We ran r²SCAN+rVV10 on CoZrMg in Cmcm and found that its ΔEf is -0.12 eV/atom.
We ran HSE06 on NiCuMg2Ge2 in Ibam (remark: doubtful: it includes the strain energy of another functional's geometry) and found that its ΔEf is -0.26 eV/atom.
When ordered Mg0.5Zn0.5S in Pnma is calculated with mBEEF (remark: doubtful: it includes the strain energy of another functional's geometry), the ΔEf is -1.17 eV/atom.
When WMoB in P4/mbm is calculated with PBEsol, the ΔEf is -0.34 eV/atom.
We ran r²SCAN on Cr2FeSe4 in C2/m and found that its ΔEf is -0.68 eV/atom.
When Pb5Sn3Ca4Eu2 in C2 is calculated with PBEsol, the ΔEf is -0.49 eV/atom.
We ran PBEsol on PbLiRbCl6 in P312 and found that its ΔEf is -1.29 eV/atom.
We ran PBEsol on Y2AlCo3 in R-3m and found that its ΔEf is -0.31 eV/atom.
When In4NiPt2 in R-3m is calculated with BEEF-vdW (remark: doubtful: it includes the strain energy of another functional's geometry), the ΔEf is -0.26 eV/atom.
We ran r²SCAN on Hf6CN5 in Cmmm and found that its ΔEf is -1.80 eV/atom.
We ran PET-OMat-S (machine-learned potential) on ZrPtGe in Pnma and found that its ΔEf is -0.99 eV/atom.
When Cd2Zn3S4Se in Imm2 is calculated with optPBE-vdW (remark: doubtful: it includes the strain energy of another functional's geometry), the ΔEf is -0.79 eV/atom.
We ran SevenNet-l3i5 (machine-learned potential) on Ta2LuYO8 in C2 and found that its ΔEf is -3.26 eV/atom.
When ordered Cu2GeSe0.5S2.5 in P1 is calculated with LDA (remark: doubtful: it includes the strain energy of another functional's geometry), the ΔEf is -0.39 eV/atom.
We ran rVV10 on Ir2FeMg in Fm-3m and found that its ΔEf is -0.15 eV/atom.
We ran SevenNet-0 (machine-learned potential) on Cr7Nb6 in R-3m and found that its ΔEf is -0.07 eV/atom.
We ran r²SCAN+D4 on In2Mg7 in P-31m (remark: doubtful: it includes the strain energy of another functional's geometry) and found that its ΔEf is -0.05 eV/atom.
We ran r²SCAN on Sr2Mg2ZnCu3Si4 in Cm and found that its ΔEf is -0.30 eV/atom.
When Cu2Lu2O5 in C2/m is calculated with r²SCAN, the ΔEf is -2.40 eV/atom.
When Zn3CuCdMgO6 in P3 is calculated with AM05 (remark: doubtful: it includes the strain energy of another functional's geometry), the ΔEf is -1.44 eV/atom.
We ran PBEsol on δ′-SrSiO3 and found that its ΔEf is -3.06 eV/atom. Experiment gives SrSiO3 (C2/c) a formation enthalpy of -1633.9 kJ/mol (298 K).
When Mg3SiS in Imma is calculated with revTPSS (remark: doubtful: it includes the strain energy of another functional's geometry), the ΔEf is -0.49 eV/atom.
When Mo2V3NbSi4 in Amm2 is calculated with r²SCAN, the ΔEf is -0.47 eV/atom.
We ran r²SCAN+SOC on Zn2Zr3Sc2 in R3m (remark: doubtful: it includes the strain energy of another functional's geometry) and found that its ΔEf is -0.19 eV/atom.
When ordered In0.5Ga1.5S3 in P1 is calculated with PET-OMat-S+D3(BJ) (machine-learned potential), the ΔEf is -0.74 eV/atom.
We ran r²SCAN on AlLaO3 in Imma and found that its ΔEf is -3.69 eV/atom. Experimentally, AlLaO3 (perovskite, R-3c) has a formation enthalpy of -1801.6 kJ/mol, or -3.7345 eV/atom (298 K).
We ran rVV10 on an ultrathin sheet of Mn2NbS6 in C2/m (thickness 1 layer) and found that its ΔEf is -0.75 eV/atom.
When Ga2Co in Cmcm is calculated with PBEsol, the ΔEf is -0.27 eV/atom.
We ran HSE06 on Ni2SrGe2 in I4/mmm (remark: doubtful: it includes the strain energy of another functional's geometry) and found that its ΔEf is -0.49 eV/atom.
We ran PET-OMat-S (machine-learned potential) on Pt2IrB2 in C2/m and found that its ΔEf is -0.18 eV/atom.
We ran LDA on TaRuCoZn in F-43m (remark: doubtful: it includes the strain energy of another functional's geometry) and found that its ΔEf is -0.30 eV/atom.
When MoW2 in Cmcm is calculated with PET-OMat-S (machine-learned potential), the ΔEf is -0.01 eV/atom.